Crystal & Symmetry & System & Functional & Remark & Surface energy [J/m²] & lab value \\
\hline
FeB-type MnB & - & (001)-oriented surface, film thickness 4.1 Å & MACE-MPA-0 (machine-learned potential) & - & 2.9 & - \\
VMoAs₂ & P3̄m1 & (101̄0)-oriented surface, film thickness 8.6 Å & DFT-LDA & doubtful: it includes the strain energy of another functional's geometry & 1.7 & - \\
rutile NiF₂ & - & (001)-oriented surface, film thickness 7.7 Å & LDA+U & doubtful: it includes the strain energy of another functional's geometry & -0.3 & - \\
BiSi₂NbO₈ & I4̄m2 & (100)-oriented surface, film thickness 3.4 Å & DFT (PBEsol) & - & 0.7 & - \\
PdPtTe₂ & P3̄m1 & (112̄0)-oriented surface, film thickness 4.2 Å & DFT (PBE) & doubtful: it includes the strain energy of another functional's geometry & 0.5 & - \\
MgZnSe₂ & P3m1 & (112̄0)-oriented surface, film thickness 8.3 Å & PBEsol+D3(BJ) & doubtful: it includes the strain energy of another functional's geometry & 0.6 & - \\
CaC₂ & I4/mmm & (001)-oriented surface, film thickness 15.8 Å & rVV10 & doubtful: it includes the strain energy of another functional's geometry & 0.8 & - \\
CdHgZnTe3 & P3m1 & (11-20) surface, 9.0 Å film & DFT (PBEsol) & - & 0.2 & - \\
MgCd2SeTe2 & P3m1 & (11-20) surface, 6.8 Å film & PET-MAD-S 1.6 (machine-learned potential) & - & 0.3 & - \\
Fe₆Co₅Ni & Cmmm & (010)-oriented surface, film thickness 5.9 Å & DFT (PBEsol) & - & 2.7 & - \\
SiC & C2/m & (100) surface, 5.0 Å film & DFT (PBEsol) & - & 1.9 & SiC (hexagonal, P63mc): mean surface energy 3 J/m² \\
chalcopyrite CuAlSe2 & I-42d & (110) surface, 4.0 Å film & DFT (PBE) & - & 0.3 & - \\
corundum-type Ti₂O₃ & R3̄c & (0001)-oriented surface, film thickness 4.6 Å & CHGNet 0.3.0 (machine-learned potential) & - & 0.8 & - \\
InAlAs₂ & P3m1 & (112̄0)-oriented surface, film thickness 4.1 Å & MACE-MPA-0+D3(BJ) (machine-learned potential) & - & 0.6 & - \\
GaAlAsBi & R3m & (112̄0)-oriented surface, film thickness 6.5 Å & DFT-LDA & doubtful: it includes the strain energy of another functional's geometry & 0.6 & - \\
Zn₅S₄Se & R3m & (112̄0)-oriented surface, film thickness 5.8 Å & DFT (PBE) & - & 0.4 & - \\